Computed values

Formula, Theory, Remark, Result
WSSe on WS2, r2SCAN+rVV10 with HSE06 band edges, this method failed a lab check: barrier for holes, hole barrier from the lower sheet into the upper -0.607 eV
Ba0.7Zr0.3O1.3/Si gate stack, DFT-r2SCAN, a learned potential made the glass; this method failed its lab check, insulator density 5.016 g/cm³; insulator's optical permittivity 3.474